{"formula": "NaLaTiO4", "sg": "P4/nmm", "xc": "DFT-r2SCAN", "magnetic moment per atom [μB per atom]": 0.00}
{"formula": "ZrGeTe4", "sg": "Cmc21", "xc": "r2SCAN+rVV10", "magnetic moment per atom [μB per atom]": 0.00}
{"formula": "LiSrCu", "sg": "C2/m", "xc": "DFT-r2SCAN", "magnetic moment per atom [μB per atom]": 0.00}
{"formula": "ilmenite-type NaNbO3", "sg": "R-3", "xc": "DFT-PBEsol", "magnetic moment per atom [μB per atom]": 0.00}
{"formula": "YMoO3", "sg": "Pnma", "xc": "DFT-r2SCAN", "magnetic moment per atom [μB per atom]": 0.00}
{"formula": "NdTm3S6", "sg": "P2_1/m", "xc": "DFT-r2SCAN", "remark": "4f moments left out", "magnetic moment per atom [μB per atom]": 0.00}
{"formula": "beta-NaFeO2-type MgSiN2", "xc": "r2SCAN+rVV10", "magnetic moment per atom [μB per atom]": 0.00}
{"formula": "Mg3HgTe4", "sg": "P-43m", "xc": "r2SCAN0", "magnetic moment per atom [μB per atom]": 0.00}